Computed values

At the ωB97M-V//ωB97X-D3(BJ) level, the gas-phase dissociation GaMeEt⁺ → GaEt + CH3⁺ (remark: not checked against measurements) shows a ΔE_diss(0 K) of 5.34 eV.
According to ωB97M-V//ωB97X-D3(BJ), the reaction SiFClI2⁺(g) → SiFClI⁺(g) + I(g) (remark: not checked against measurements) has a ΔE_diss(0 K) of 1.20 eV.
According to ωB97M-V//ωB97X-D3(BJ), the gas-phase dissociation Ta(NtBu)(NMe2)2⁺ → Ta(NMe2)2 + NtBu⁺ (rearranged) (remark: not checked against measurements) has a ΔE_diss(0 K) of 5.88 eV.
According to ωB97M-V//ωB97X-D3(BJ), the gas-phase dissociation LaCp3⁺ → LaCp2⁺ + Cp (remark: not checked against measurements) has a ΔE_diss(0 K) of 1.42 eV.
At the ωB97M-V//ωB97X-D3(BJ) level, the gas-phase dissociation NiCp(OH)⁺ → NiCp⁺ + OH (remark: not checked against measurements; spin-contaminated) shows a ΔE_diss(0 K) of 2.66 eV.
According to ωB97M-V//ωB97X-D3(BJ), the dissociation of gas-phase CoI⁺ into Co⁺ and I (remark: not checked against measurements; includes a large, rough spin-orbit shift) has a ΔE_diss(0 K) of 1.79 eV.
At the ωB97M-V//ωB97X-D3(BJ) level, the gas-phase dissociation GaF3(C2H4)⁺ (in loosely held pieces) → GaF2(C2H4)⁺ + F (remark: not checked against measurements) shows a ΔE_diss(0 K) of 2.42 eV.
According to ωB97M-V//ωB97X-D3(BJ), C⁺ elimination from C2H⁺ in vacuum to yield CH (parent molecule: ethynyl radical) (remark: not checked against measurements) has a ΔE_diss(0 K) of 7.33 eV.
At the ωB97M-V//ωB97X-D3(BJ) level, the breakup of the free negative ion SiH2(NSi2H6)⁻ into SiH(NSi2H6) and H⁻ fragments (remark: not checked against measurements) shows a ΔE_diss(0 K) of 3.24 eV.
According to ωB97M-V//ωB97X-D3(BJ), the gas-phase dissociation ZnMe(NSi2H6)⁺ → Zn(NSi2H6) + CH3⁺ (remark: not checked against measurements) has a ΔE_diss(0 K) of 4.30 eV.
According to ωB97M-V//ωB97X-D3(BJ), the gas-phase dissociation SnH2Me2⁻ → SnHMe2⁻ + H (remark: not checked against measurements; the ion is at best metastable) has a ΔE_diss(0 K) of 0.90 eV.
According to ωB97M-V//ωB97X-D3(BJ), the gas-phase dissociation MgCl(NCO)⁻ → MgCl⁻ + NCO (remark: not checked against measurements) has a ΔE_diss(0 K) of 4.17 eV.
According to ωB97M-V//ωB97X-D3(BJ), Br⁺ elimination from SiF2Br2⁺ in vacuum to yield SiF2Br (remark: not checked against measurements) has a ΔE_diss(0 K) of 4.86 eV.
At the ωB97M-V//ωB97X-D3(BJ) level, the gas-phase dissociation TiCp2Me⁻ → TiCpMe + Cp⁻ (remark: not checked against measurements) shows a ΔE_diss(0 K) of 2.49 eV.
According to ωB97M-V//ωB97X-D3(BJ), the gas-phase dissociation PdCp(OH)⁻ → Pd(OH)⁻ + Cp (remark: not checked against measurements) has a ΔE_diss(0 K) of 2.77 eV.
According to ωB97M-V//ωB97X-D3(BJ), the gas-phase dissociation SiMe2(OSiMe3)⁻ → SiMe2⁻ + OSiMe3 (remark: not checked against measurements) has a ΔE_diss(0 K) of 5.23 eV.
According to ωB97M-V//ωB97X-D3(BJ), F⁺ elimination from CFBrI⁺ in vacuum to yield CBrI (remark: not checked against measurements) has a ΔE_diss(0 K) of 13.98 eV.
According to ωB97M-V//ωB97X-D3(BJ), the gas-phase dissociation Hf(NMe2)2(OEt)⁻ → Hf(NMe2)(OEt)⁻ + NMe2 (remark: not checked against measurements) has a ΔE_diss(0 K) of 3.81 eV.
According to ωB97M-V//ωB97X-D3(BJ), the gas-phase dissociation SeH(tBu)⁻ (in loosely held pieces) → SeH + tBu⁻ (remark: not checked against measurements; the ion is at best metastable) has a ΔE_diss(0 K) of 2.47 eV.
According to ωB97M-V//ωB97X-D3(BJ), the gas-phase dissociation WOCl4(SMe2)⁺ (in loosely held pieces) → WCl4(SMe2)⁺ + O (remark: not checked against measurements; DFT may falsely share the charge between the ion's pieces) has a ΔE_diss(0 K) of 4.27 eV.
According to ωB97M-V//ωB97X-D3(BJ), the gas-phase dissociation PhOMe⁻ (in loosely held pieces) → Ph⁻ + OCH3 (parent molecule: anisole) (remark: not checked against measurements; the ion is at best metastable) has a ΔE_diss(0 K) of 2.75 eV.
According to ωB97M-V//ωB97X-D3(BJ), the gas-phase dissociation StBu⁺ (rearranged) → (CH3)2CS⁺ + CH3 (parent molecule: tert-butanethiyl radical) (remark: not checked against measurements) has a ΔE_diss(0 K) of 3.52 eV.
At the ωB97M-V//ωB97X-D3(BJ) level, the gas-phase dissociation GeH2F2⁻ → GeHF2⁻ + H (remark: not checked against measurements) shows a ΔE_diss(0 K) of 1.00 eV.
According to ωB97M-V//ωB97X-D3(BJ), the gas-phase dissociation HfMe(OMe)⁻ → HfMe + OCH3⁻ (remark: not checked against measurements) has a ΔE_diss(0 K) of 3.88 eV.
According to ωB97M-V//ωB97X-D3(BJ), the gas-phase dissociation SeCl(OEt)⁻ → SeCl + OEt⁻ (remark: not checked against measurements) has a ΔE_diss(0 K) of 2.39 eV.
At the ωB97M-V//ωB97X-D3(BJ) level, the gas-phase dissociation GeMe2(NMe2)⁻ → GeMe2 + NMe2⁻ (remark: not checked against measurements; a structure keeps a stray imaginary mode) shows a ΔE_diss(0 K) of 2.80 eV.
According to ωB97M-V//ωB97X-D3(BJ), the gas-phase dissociation PCl2(OtBu)⁺ → PCl(OtBu) + Cl⁺ (remark: not checked against measurements) has a ΔE_diss(0 K) of 7.66 eV.
At the ωB97M-V//ωB97X-D3(BJ) level, bond cleavage in gaseous IrH2F2⁻ yielding IrHF2⁻ and a neutral H atom (remark: not checked against measurements) shows a ΔE_diss(0 K) of 2.46 eV.
At the ωB97M-V//ωB97X-D3(BJ) level, the gas-phase dissociation InMe(NH2)⁻ → InMe⁻ + NH2 (remark: not checked against measurements; a structure keeps a stray imaginary mode) shows a ΔE_diss(0 K) of 3.02 eV.
According to ωB97M-V//ωB97X-D3(BJ), the gas-phase dissociation Htfac⁺ (rearranged) → CF3C(OH)CHCO + CH3⁺ (parent molecule: trifluoroacetylacetone (enol)) (remark: not checked against measurements) has a ΔE_diss(0 K) of 4.29 eV.
At the ωB97M-V//ωB97X-D3(BJ) level, F⁺ elimination from SnF3(OH)⁺ in vacuum to yield SnF2(OH) (remark: not checked against measurements) shows a ΔE_diss(0 K) of 9.95 eV.
At the ωB97M-V//ωB97X-D3(BJ) level, the gas-phase dissociation SnH2(NH2)⁺ → SnH2 + NH2⁺ (remark: not checked against measurements) shows a ΔE_diss(0 K) of 6.28 eV.